InGa2N3 [P6_3mc], magnesium-for-gallium substitution (MgGa) (site 2 of 2), 1 of 12 replaced by DFT-r2SCAN → lattice constant a 3.306 Å, lattice constant c 16.29 Å, mean distance from the doped site to its 4 nearest neighbours 2.091 Å, change in volume per atom 0.485 %
ordered Cd0.5Zn0.5Te, thin film exposing the (110) face, thickness ≈ 9 Å, S substituted for the outermost Te by revPBE → electron affinity 4.22 eV
ordered InP0.5As0.5 [I-42d] by DFT-PBE → lattice constant a 6.074 Å, lattice constant c 12.13 Å, density 4.979 g/cm³, mean distance to the nearest neighbour 2.610 Å, shortest distance between two atoms 2.590 Å
LiGaTe2(11-20) surface [R3m], d_slab = 8.7 Å by optB86b-vdW → electron affinity 4.35 eV